Computed values

Calculations on Si–H bond breaking by F⁻ attack on Si(GeH3)F2-H in water (cluster model for SiGe) (3 further explicit waters, etchant at 1 mol/L, associative path) with ωB97M-V/SMD//B3LYP-D4 (remark: this method missed its lab check) yield an electronic energy of the reactant complex relative to the separated reactants of -23.1 kJ/mol, an electronic energy of the first intermediate relative to the separated reactants (adduct) of -82.3 kJ/mol, an electronic energy of the second transition state relative to the separated reactants (Si-O forms and Si-F breaks) of -14.1 kJ/mol, an electronic energy of the second intermediate relative to the separated reactants (adduct) of -44.1 kJ/mol, an electronic energy of the third transition state relative to the separated reactants (Si-F forms) of -13.9 kJ/mol and an electronic energy of the third intermediate relative to the separated reactants (adduct) of -56.3 kJ/mol. With ωB97M-V/SMD//B3LYP-D4, we obtain for the cleavage of the Si–N bond by HF in water for the Si(NH2)3-NHSi(CH3)3 cluster model of SiCN (3 further explicit waters, etchant at 1 mol/L, associative path) (remark: this method missed its lab check) an electronic energy of the reactant complex relative to the separated reactants of -67.2 kJ/mol, an electronic energy of the first transition state relative to the separated reactants (Si-F forms) of -56.6 kJ/mol, an electronic energy of the first intermediate relative to the separated reactants (adduct) of -117.7 kJ/mol, an electronic energy of the second transition state relative to the separated reactants (H transfer) of -78.2 kJ/mol, an electronic energy of the second intermediate relative to the separated reactants (adduct) of -80.6 kJ/mol and an electronic energy of the third transition state relative to the separated reactants (H transfer) of -59.6 kJ/mol. With ωB97M-V/SMD//B3LYP-D4, we obtain for NH3-facilitated water attack on cluster-modeled Al2O3 (Al(OH)2(H2O)-OAl(OH)2(H2O)) with Al-O bond rupture in an aqueous medium (3 further explicit waters, etchant at 1 mol/L, hydrolysis) (remark: this method missed its lab check; includes the metal's uptake of water; the metal may hold too few waters; forms with a further bridge, which can be much lower, were left out) an electronic energy of the reactant complex relative to the separated reactants of -121.1 kJ/mol, an electronic energy of the transition state relative to the separated reactants (Al-O breaks) of -85.3 kJ/mol and an electronic energy of the product complex relative to the separated reactants of -99.6 kJ/mol. Calculations on the cleavage of the Y–O bond by HCl in water for the Y(OH)F(H2O)-OY(OH)2(H2O) cluster model of Y2O3 (3 further explicit waters, etchant at 1 mol/L, its parts already together, a path on which the metal first binds the new group) with ωB97M-V/SMD//B3LYP-D4 (remark: this method missed its lab check; includes the metal's uptake of water; the metal may hold too few waters; forms with a further bridge, which can be much lower, were left out) yield an electronic energy of the reactant complex relative to the separated reactants of -197.2 kJ/mol, an electronic energy of the first transition state relative to the separated reactants (Y-Cl forms) of -187.6 kJ/mol, an electronic energy of the intermediate relative to the separated reactants (with the bond whole and a new group other than water on the metal) of -211.8 kJ/mol, an electronic energy of the second transition state relative to the separated reactants (Y-O breaks) of -170.5 kJ/mol and an electronic energy of the product complex relative to the separated reactants of -175.8 kJ/mol. With ωB97M-V/SMD//B3LYP-D4, we obtain for the wet-etch reaction in which aqueous OH⁻ breaks the Si-Si bond of silicon modeled as a Si(OH)3-SiH3 cluster (4 further explicit waters, etchant at 1 mol/L, associative path) (remark: this method missed its lab check) an electronic energy of the reactant complex relative to the separated reactants of -85.1 kJ/mol, an electronic energy of the first transition state relative to the separated reactants (Si-O forms) of -40.5 kJ/mol, an electronic energy of the intermediate relative to the separated reactants (adduct) of -73.4 kJ/mol, an electronic energy of the second transition state relative to the separated reactants (Si-Si breaks and H transfer) of -51.0 kJ/mol and an electronic energy of the product complex relative to the separated reactants of -187.8 kJ/mol. With ωB97M-V/SMD//B3LYP-D4, we obtain for the aqueous cleavage of the Si-Si bond of SiH(OSiH3)(SiH3)-SiH3 (a cluster model of silicon's native oxide) by F⁻ (3 further explicit waters, etchant at 1 mol/L, associative path) (remark: this method missed its lab check) an electronic energy of the reactant complex relative to the separated reactants of -42.4 kJ/mol, an electronic energy of the first intermediate relative to the separated reactants (adduct) of -43.6 kJ/mol, an electronic energy of the second intermediate relative to the separated reactants (with the bond broken and a new group on the center) of -8.6 kJ/mol, an electronic energy of the third intermediate relative to the separated reactants (with the bond broken and a new group on the center) of -9.4 kJ/mol, an electronic energy of the fourth transition state relative to the separated reactants (H transfer) of 4.2 kJ/mol and an electronic energy of the product complex relative to the separated reactants of -144.6 kJ/mol. With ωB97M-V/SMD//B3LYP-D4, we obtain for the Si(NH2)3-NHSi(NH2)3 + H2O reaction in aqueous solution (Si–N cleavage, silicon nitride cluster model) (3 further explicit waters, in pure water, associative path) (remark: this method missed its lab check) an electronic energy of the reactant complex relative to the separated reactants of -60.2 kJ/mol, an electronic energy of the first transition state relative to the separated reactants (Si-O forms) of 13.3 kJ/mol, an electronic energy of the first intermediate relative to the separated reactants (adduct) of -78.6 kJ/mol, an electronic energy of the second transition state relative to the separated reactants (2 H transfers) of -13.8 kJ/mol, an electronic energy of the second intermediate relative to the separated reactants (adduct) of -52.3 kJ/mol and an electronic energy of the third transition state relative to the separated reactants (Si-N breaks) of -42.0 kJ/mol. Calculations on the aqueous cleavage of the Si-O bond of Si(OH)-O at a bridgehead of the cage Si(OSiH2O)3SiH (a cluster model of SiO2) by OH⁻ (3 further explicit waters, etchant at 1 mol/L, associative path) with ωB97M-V/SMD//B3LYP-D4 (remark: this method missed its lab check) yield an electronic energy of the reactant complex relative to the separated reactants of -97.8 kJ/mol, an electronic energy of the first transition state relative to the separated reactants (Si-O forms and 2 H transfers) of -30.0 kJ/mol, an electronic energy of the intermediate relative to the separated reactants (adduct) of -89.3 kJ/mol, an electronic energy of the second transition state relative to the separated reactants (Si-O breaks) of -65.4 kJ/mol and an electronic energy of the product complex relative to the separated reactants of -100.2 kJ/mol.